Calculated properties

| Formula | Space group | Case | Method | Result |
|---|---|---|---|---|
| Sb4Se4Br3Cl | Cm | - | rVV10 | energy of formation -0.6 eV/atom |
| GaB3P4 | Cm | - | r2SCAN meta-GGA | density 3.438 g/cm³; mean distance to the nearest neighbour 2.020 Å; lattice constant a 12.57 Å; lattice constant b 3.335 Å; lattice constant c 5.856 Å; β of the conventional cell 117.2 ° |
| AuLaSi2 | R-3m | using the LaRhSi2 cell parameters | AM05 | density of states within about 0.2 eV of the Fermi level 0.171 states/eV per atom; mean Fermi velocity 5.458 10⁵ m/s |
| Zn3V2O8 | P-1 | at 5 GPa | Hartree-Fock | volume 12 Å³/atom |